Computed values

When GaScO3 (space group R-3, no. 148) (-0.75% uniaxial strain along [11-20]) is calculated with PBEsol, the theoretical direct band gap is 4.391 eV.
When HfF2Cl2 (space group Cmmm, no. 65) is calculated with HSE06@PBE, the theoretical direct band gap is 4.955 eV.
We ran HSE06+D3(BJ) on a two-dimensional crystal of As2Se3 (-2.4% uniaxial strain along a shortest lattice vector) and found that its theoretical direct band gap is 1.448 eV.
We ran HSE06@PBE on quartz-type BPO4 (+1% biaxial strain in the (0001) plane) and found that its theoretical direct band gap is 9.317 eV.
We ran HSE06@PBE on a two-dimensional crystal of ordered HfS1.5Se0.5 and found that its theoretical direct band gap is 1.722 eV.
We ran HSE06@PBE on Al3P2As (space group Imm2) (on the lattice of Ga3P2As) and found that its theoretical direct band gap is 2.256 eV.
When a two-dimensional crystal of ordered Bi2Se0.5Te2.5 is calculated with PBE, the theoretical direct band gap is 1.256 eV.
In experiments on AgI (wurtzite, P63mc), the band gap is 2.8 eV (300 K). When AgI (space group P63mc, no. 186) (started as P63mc) is calculated with WC, the theoretical direct band gap is 1.311 eV.
When HfWO5 (space group Pmm2, no. 25) (-1% biaxial strain in the (001) plane) is calculated with r2SCAN, the theoretical direct band gap is 0.336 eV.
When LaBi2AlO6 (space group R3, no. 146) (on the lattice of LaBi2FeO6) is calculated with PBE, the theoretical direct band gap is 2.929 eV.
We ran PBE on ordered InSe0.75S0.25 (space group P3m1, no. 156) and found that its theoretical direct band gap is 0.520 eV.
We ran LDA on ordered Al2Hf0.5Ti0.5O5 (space group Amm2, no. 38) and found that its theoretical direct band gap is 3.279 eV.